{"compound": "CuRb2P3S9", "space_group": "P1", "method": "HSEsol", "computed energy gap [eV]": 3.31}
{"compound": "MgK6Si8", "space_group": "R-3", "method": "HSE", "computed smallest valence-to-conduction band separation at the same k-point [eV]": 2.25}
{"compound": "Au2GdCaGe2", "space_group": "P3m1", "method": "r²SCAN", "ΔHf [eV atom⁻¹]": -0.81}
{"compound": "TiLi3Cl6", "space_group": "P4/nmm", "method": "r²SCAN", "average volume per atom [A^3/atom]": 20.2}
{"compound": "KWP2O8", "space_group": "C2/m", "method": "r²SCAN", "mass per unit volume [g/cm³]": 3.94, "signed distance to the hull of all other phases (positive above) [meV atom⁻¹]": 33, "cohesive energy Ec [eV atom⁻¹]": 5.53}
{"compound": "EuGd2Se4", "space_group": "I-42d", "method": "GGA-PBE", "ΔHf [eV atom⁻¹]": -1.95}
{"compound": "Co2CsAs2", "space_group": "I4/mmm", "system": "compare: mixture", "method": "GGA-PBEsol", "V_PBEsol [A^3/atom]": 20.62, "E_f (PBEsol) [eV atom⁻¹]": -0.425}
{"compound": "Zr2MgN2Cl4", "space_group": "P-3m1", "method": "G0W0 with the Bethe-Salpeter equation (from r2SCAN)", "remark": "estimated for the indirect exciton, with the direct one at 3.01 eV", "computed optical energy gap from BSE on top of G0W0 [eV]": 2.77}
{"compound": "Ta3Zr5C7", "space_group": "Cm", "method": "GGA-PBE", "mass per unit volume [g/cm³]": 9.21, "signed distance to the hull of all other phases (positive above) [meV atom⁻¹]": 15, "cohesive energy Ec [eV atom⁻¹]": 8.14, "total DOS at the Fermi energy [per eV per atom]": 0.25}
{"compound": "Fe4YbGe2", "space_group": "P4_2/mnm", "method": "GGA-PBEsol", "Hubbard-I promotion energy of an f electron into empty conduction states [eV]": 5.9}
{"compound": "P4S6Br2", "space_group": "P1", "method": "r2SCAN+rVV10", "average volume per atom [A^3/atom]": 28.2}
{"compound": "HgPtBa", "space_group": "P6_3/mmc", "method": "r2SCAN+rVV10", "total magnetic moment per atom [μ_B/atom]": 0.00}